First-principles data

We ran BLYP on PdErSb in F-43m, No. 216 and found that its bulk modulus is 79 GPa.

When CsCl-type AlPd is calculated with LAK, the length of lattice vector a is 3.088 Å. Measurements on AlPd (Pm-3m) find a = 3.05 Å (CsCl type).

We ran PBE0 on η-TiNi3 in P63/mmc and found that its elastic stiffness coefficient c33 is 384 GPa, its elastic stiffness coefficient c44 is 94.6 GPa and its elastic stiffness coefficient c66 is 114 GPa.

We ran HSEsol on Au2Ti in I4/mmm, No. 139 and found that its length of lattice vector a is 3.393 Å and its unit cell dimension c is 8.553 Å. In the lab, Au2Ti (I4/mmm) shows a = 3.43 Å.

We ran GGA-PBEsol on orthorhombic samarium chromite and found that its length of lattice vector a is 5.498 Å, its unit-cell parameter b is 7.575 Å and its unit cell dimension c is 5.290 Å. Measurements on it find a = 3.812 Å (perovskite, cubic or pseudocubic perovskite cell, on the paper's own axes).

We ran GGA-PBE on cesium silver indium chloride double perovskite and found that its theoretical electronic band gap is 1.03 eV.

When cubic tricobalt tetraoxide is calculated with r²SCAN, the ΔE_f is -1.37 eV per atom. Measurements on it find a formation enthalpy of -216.3 kcal/mol (spinel, 298 K).

We ran revPBE+D3 on B2 ScAg in Pm-3m and found that its length of lattice vector a is 3.363 Å. In the lab, it shows a = 3.412 Å (CsCl type, 298 K).